Calculated properties

| compound | space group | case | method | remark | result |
|---|---|---|---|---|---|
| α-cristobalite SiO2(101) with 4.9 single silanols per nm² | - | band of the antisymmetric deformation of CH3 bonded to O (6 modes per cell) at the reacting site after the step O-H* + Hf(OMe)4 → O-Hf(OMe)3* + MeOH, 1.6 nm² cell | rev-vdW-DF2 | such values missed their lab check in r2SCAN+rVV10; the product may have lower forms | harmonic freq. (intensity-weighted avg.) 1441 cm^-1 |
| dissociative (e,2e) reaction of gas-phase C3F6 leading to neutral CF3CCF2 and the F⁺ ion | - | parent molecule: hexafluoropropene | B2GP-PLYP-D3(BJ)//ωB97X-D3(BJ) | this method's mean absolute error is over its lab check's limit | 0 K thermochemical limit for the reaction 22.42 eV |
| interstitial H near the interface of amorphous Al2O3 on amorphous InGaZnO4 | - | 1.7 Å into the amorphous InGaZnO4 from interface 1, bonded to 1 O at charge +1, bonded to 1 Ga + 1 In at charge -1 | HSE06 hybrid DFT | one site in one model; one charge is only metastable; its depth differs with its charge; this method missed its lab check | Et − Ev (+1/-1), a-InGaZnO4 3.77 eV; trap level (+1/-1) below EC of a-InGaZnO4 -1.15 eV; Et − Ev (+1/-1), a-Al2O3 3.37 eV; trap level (+1/-1) below EC of a-Al2O3 2.07 eV |
| second intermediate in the aqueous cleavage of the Si-N bond of Si(OSiH3)(NH2)2-NHSiH3 (a cluster model of silicon oxynitride) by HF with H3O⁺ | - | 3 further explicit waters, etchant at 1 mol/L, its parts already together, associative path; at this point: adduct | ωB97M-V/SMD//B3LYP-D4 | - | Si-N WBO (bond to leaving group) 0.83; q_IAO(central Si) 1.83 e; charge of the departing N atom in the intrinsic atomic orbital basis -1.17 e; Si–F Wiberg index for the newly created bond 0.47 |
| adsorbate-free cubic-phase TaN(100) with structural distortion | - | C atom (in C3H9Si; bonded to 3 H and Si; one of 3 alike) of reacted SiMe3(NMe2) (split into C3H9Si (on N) and C2H6N (on Ta)), at a coverage of 0.65/nm² | r2SCAN ΔSCF on r2SCAN+rVV10 geometries | not checked against measurements; the thin slab distorts; the surface is metastable, as it has a lower form; the slab is probably too thin, so it may be 0.4 eV off; other products may be lower | shift in carbon 1s binding energy, after adding the work function of the surface without adsorbate, from that of C bonded to 3 H and one Si in N,N-dimethyltrimethylsilylamine vapour -1.28 eV; initial-state contribution to the C 1s core-level shift relative to C bonded to 3 H and Si in gas-phase SiMe3(NMe2), with the work function of the adsorbate-free surface added 0.72 eV; electronic relaxation component of the C 1s core-electron binding energy (CEBE) shift from C coordinated by 3 H and one Si in gas-phase N,N-dimethyltrimethylsilylamine, corrected by adding the adsorbate-free substrate's work function -2.00 eV |
| 4H-silicon carbide | - | F in an interstitial position adjacent to F in an interstitial position, 4H structure, net charge 0 | r2SCAN meta-GGA | - | QTAIM charge of a single Si atom 1.4 Å away from the defect centre 2.85 e; QTAIM charge of a single C atom 1.7 Å away from the defect centre -1.56 e; QTAIM charge of a single Si atom 2.2 Å away from the defect centre 2.81 e; average Bader charge of 2 C atoms 2.4 Å from the defect center -2.71 e; 3-atom average QTAIM charge for the lower-valued of 2 kinds of Si site 2.8 Å from the defect centre 2.73 e; net Bader charge of one silicon atom located 2.8 Å from the center of the defect, for the higher-valued of 2 kinds of site there 2.76 e |
| bare Mo(110) | - | C atom (bonded to 3 C and Ru; one of 2 alike) of intact adsorbed tricarbonyl(2,3-dimethylbutadiene)ruthenium, coverage 0.89 per nm² | PBEsol ΔSCF on r2SCAN+rVV10 geometries | not checked against measurements; at best metastable, as a reacted form is lower; a charge-transfer final state, so the main line may lie higher | core-level C 1s binding-energy shift (relative to C bonded to 3 C and Ru in gaseous Ru(dmbd)(CO)3, after adding the adsorbate-free surface's work function) -1.36 eV |
| beta-silicon nitride | P63/m | Li in an interstitial position, defect charge +1, conc. 1E20 cm-3, w/o free-carrier scattering, directional avg. | r2SCAN + T-matrix and Boltzmann transport | this method missed its lab check on dopants that give free carriers; the defect's scattering is probably a little low; this method makes the pure crystal's conductivity far too high; rough, as an atom is too loosely held to be harmonic | lattice thermal conductivity (T = 300 K, boundary mean free path Λb = 20 nm) 23.5 W/(m·K); lattice thermal conductivity (T = 300 K, boundary mean free path Λb = 100 nm) 58.3 W/(m·K); lattice thermal conductivity (T = 300 K, boundary mean free path Λb = 1000 nm) 119 W/(m·K) |
| CH2NH2 dissociation into CH2 and NH2 on the Ni-terminated (100) surface of δ-Ni2Si (lattice axes b < a < c) | - | - | optB88-vdW//rev-vdW-DF2 | the same calculation in rev-vdW-DF2 missed its lab check | ETS − EIS, with the adsorbed reactant as initial state 1.17 eV |
| gas-phase ion-pair formation e⁻ + PH2Et → PHEt⁺ (rearranged) + H⁻ + e⁻ | - | - | CCSD(T)//ωB97X-D3(BJ) | not checked against measurements | 0 K thermochemical limit for the reaction 10.70 eV |
| gaseous bis(acetylacetonato)zinc (Zn(acac)2) | - | Zn atom (bonded to 4 O), isolated, in vacuum | r2SCAN ΔSCF on r2SCAN+rVV10 geometries | its lab check passed, but lacked some of these elements; its calibration, in a metal, may not carry over | Zn 2p3/2 ionization potential (IP, relative to vacuum, aligned to one experimental line) 1027.03 eV |
| Cl adatom on a bare Pt(111) slab | - | surface coverage 0.94 /nm² | rev-vdW-DF2 | the same calculation in r2SCAN+rVV10 missed its lab check | adsorption energy, defined as E(adsorbate/surface) − E(surface) − E(free adsorbate) -2.87 eV; energy of adsorption from half an isolated Cl2 molecule -1.45 eV |
| amorphous Al2O3 between W(110) electrodes | - | O atom (bonded to 3 Al at 1.79 to 1.82 Å; 3.5 Å into the amorphous Al2O3 from the electrode's outer plane) in a stack | r2SCAN ΔSCF | atoms' shifts narrowly missed their lab check; one small model of the interface; the stack has a lower, rebuilt form; the oxide's binding energies are probably too high | O 1s binding energy relative to the Fermi level, calibrated to one measured line 531.39 eV |
| an isolated pair of neutral V and I atoms | - | lowest electronic state found, spin-unrestricted | scalar-relativistic ωB97M-V | unlike r2SCAN's | number of unpaired electrons (nα − nβ) at r = 0.3 Å 2; number of unpaired electrons (nα − nβ) at r = 0.35 Å 2; number of unpaired electrons (nα − nβ) at r = 1.3 Å 4; number of unpaired electrons (nα − nβ) at r = 1.5 Å 2; number of unpaired electrons (nα − nβ) at r = 1.6 Å 2 |
| AlN(10-10) surface without adsorbates | - | reaction Ge (adatom) + Al (top layer) → Ge (top layer) + Al (adatom) (an adatom's exchange into the top layer), 1.23 nm² surface cell | r2SCAN+rVV10 | not checked against measurements | reaction energy (ΔE_rxn) 1.31 eV |
| monoclinic (P21/c) HfO2 where V occupies 3.12% of the cation sites and N occupies 1.56% of the anion sites | - | no applied stress, one SQS realization with cell contents Hf31VO63N | HSE06 on r2SCAN+rVV10 geometries | not checked against measurements | calculated Eg (counting any defect levels) 3.9 eV |
| dissociation of Cl from adsorbed SiCl2OC(CH3)(CHC(CH3)(O)), leaving SiClOC(CH3)(CHC(CH3)(O))* with Cl* also adsorbed, on the Ni/Si-terminated (111) facet of NiSi | - | - | r2SCAN+rVV10//rev-vdW-DF2 | not checked against measurements; the surface itself rearranges | energy change of the surface reaction, each species adsorbed on its own -0.22 eV |
| Ru(0001), with a full layer of H in fcc hollows | - | reaction aniline → C6H6N* + H* (by C-H scission), 1.01 nm² cell, gas at 10 Pa | transition-state theory on rev-vdW-DF2//r2SCAN+rVV10 | this method missed its lab check on sticking probabilities; with estimated vibrations | common logarithm of the forward reaction rate coefficient (per second, from the adsorbed state) at 250 °C -6.8 |
| decomposition of the OH adsorbate to H and O adatoms on mixed Co/Si-terminated CoSi(100) | - | - | harmonic transition-state theory on optB88-vdW//rev-vdW-DF2 | the same calculation in rev-vdW-DF2 missed its lab check on barriers | log10 of the rate constant of the forward reaction in s⁻¹ at 200 °C 2.0; log10 of the rate constant of the forward reaction in s⁻¹ at 300 °C 3.9; log10 of the rate constant of the forward reaction in s⁻¹ at 400 °C 5.3; log10 kb (s⁻¹ per site, unit coverages) at 300 °C 4.5 |
| gas-phase dissociative ionization e⁻ + HfCpCl2 → HfCl2 + Cp⁺ + 2 e⁻ | - | - | PBE0-D3(BJ)//ωB97X-D3(BJ) | not checked against measurements | 0 K thermochemical limit for the reaction 12.93 eV |
| gaseous IrH(SiH3)Cl3 | - | - | PW6B95-D3(BJ)//ωB97X-D3(BJ) | a ground state's spin is unsure; a species has a lower, rearranged form; strong spin-orbit coupling is left out | relative energy of the triplet state (singlet taken as zero) 2.3 kJ mol⁻¹ |
| SiF/C49-TiSi2(021) (Si-terminated, a < c < b) | - | - | rev-vdW-DF2 | - | Bader charge on the adsorbate (net) -0.24 e; Δφ on adsorption at 1.36 nm² per adsorbate 0.08 eV; ω_max of the adsorbate (harmonic) 812 cm^-1 |
| amorphous indium-zinc oxide (2:1 In:Zn) | - | In atom (bonded to 5 O; 3.69 Å from the defect) at interstitial H (charge -1; as H on metal; nearest metals Zn at 1.6 Å, In at 2.1 Å, In at 3.1 Å, In at 3.6 Å and Zn at 3.6 Å) | r2SCAN meta-GGA | such values missed their lab check, which had only other elements; a learned potential made the glass; usually not the lowest form at this charge | C_Q (e²qQ/h) of ¹¹⁵In -181 MHz; quadrupolar asymmetry parameter ηQ 0.78 |
| O_i defect in amorphous In-Ga-Zn oxide, cation ratio In:Ga:Zn = 5:1:6 | - | at a site where it rests at charge 0 as a peroxide ion, with O bonded to In at 2.17 Å, Zn at 2.21 Å, In at 2.55 Å, and O bonded to In at 2.13 Å, In at 2.38 Å, In at 2.41 Å | HSE06 (relaxed in HSE06) | a learned potential made the glass; not checked against measurements, and a related check on crystals missed; one site in one model | (-1/0) acceptor level below the conduction band 0.30 eV; (-2/-1) double acceptor level below the conduction band 0.76 eV; (-2/0) transition level above the valence band 1.60 eV; (-1/0) acceptor level above the valence band 1.83 eV; (-2/-1) double acceptor level above the valence band 1.37 eV |